| crystal | space group | theory | remark | net magnetic moment μ [μB/atom] | observed |
|---|---|---|---|---|---|
| Cu₃KS₃ | P4/nmm | r2SCAN | - | 0.0 | - |
| Pa2Mo3Al | P63/mmc | PBE | - | 0.0 | - |
| Mn₂(SO₄)₃ (manganese(III) sulfate) | C2 | r2SCAN+U | the magnetic order is undecided | 0.5 | - |
| GeLi₆Rh₂Zn | Amm2 | PBE | - | 0.0 | - |
| Ga₂GeN₄Zn | I-4 | r2SCANh | - | 0.0 | - |
| IrLi₄N₂ | Immm | r2SCAN | - | 0.0 | - |
| CuK₂SbSe₄ | C222 | r2SCAN+rVV10 | - | 0.0 | - |
| alpha-zirconium phosphite | P-3 | r2SCAN | - | 0.0 | - |
| FeNi₃ | P6₃/mmc | r2SCAN | - | 1.3 | FeNi3 (Cu3Au type, Pm-3m): saturation moment per atom = 1.2 μB (ordered, approximate) |
| GeIrLa | P2₁3 | r2SCAN | - | 0.0 | - |
| Mo₃NaTe₃ | P6₃/m | r2SCAN | - | 0.0 | - |
| K₂TcI₆ (potassium hexaiodotechnetate(IV)) | P2₁/c | r2SCAN+rVV10 | - | 0.0 | - |
| EuCN2 | I4/mcm | r2SCAN+rVV10 | - | 1.8 | - |
| BiRhY | P-62m | r2SCAN | - | 0.0 | - |
| ordered NiGa₀.₇₅Al₀.₂₅ | R3 | PBE | - | 0.0 | - |
| AgHgMnI5 | P21 | r2SCAN+rVV10 | - | 0.0 | - |
| TiV2Si4Sb2 | Cmcm | PBE | - | 0.0 | - |
| Cs₄Se₉Sn₃Sr | R3 | r2SCAN | - | 0.0 | - |
| Li5Mo3Ir7 | P3m1 | PBE | - | 0.0 | - |
| Rb2CuBr2Cl2 | Cmce | r2SCAN+rVV10 | the magnetic order is undecided | 0.0 | - |
| InLa₂Ni₂ | Cmmm | r2SCAN | - | 0.0 | - |
| Bi₂K₃ | C2/c | r2SCAN+rVV10 | - | 0.0 | - |
| As₂Fe₃O₁₂Sb | P2/c | r2SCAN+U | - | 0.0 | - |
| Ba2Rh2IrB2 | Cmcm | r2SCAN | - | 0.0 | - |